| formula | space group | system | theory | remark | cell volume per atom [Å^3/atom] |
|---|---|---|---|---|---|
| Al1 Ge1 La2 | C2, No. 5 | - | hybrid DFT (HSE06) | - | 28.1 |
| Au1 Zn1 Zr2 | Pmmm, No. 47 | - | DFT (r2SCAN) | - | 19.0 |
| Cu1 Zn2 Zr3 | P4/mmm, No. 123 | - | MACE-MPA-0 (machine-learned potential) | - | 18.2 |
| Co1 Mn8 | I4/mmm, No. 139 | - | DFT (r2SCAN) | not the ground state; doubtful | 10.4 |
| Br1 F6 Rb1 | R-3m, No. 166 | biaxially strained by +1.5% in the (10-10) plane | DFT (r2SCAN) | - | 16.8 |
| Au1 Ni2 Pb1 | P4/mmm, No. 123 | - | DFT (LDA) | - | 14.6 |
| As1 Cd3 Cl1 I2 | Pm, No. 6 | - | DFT-PBEsol | - | 34.4 |
| V2Ni | Fmmm | +2% biaxial strain in the (010) plane | MEAM (force field) | doubtful: it relaxed to a cell whose proportions differ from the given one's by over 8% | 13.1 |